crystal & symmetry & theory & remark & mixing energy relative to CsPbI3 and RbPbI3 in the Pnma structure [meV/atom] \\
\hline
CsRb3Pb4I12 & Pm & r2SCANh+SOC & doubtful: it includes the strain energy of another functional's geometry & 0.022 \\
Cs3RbPb4I12 & Pm & AM05 & doubtful: it includes the strain energy of another functional's geometry & -0.079 \\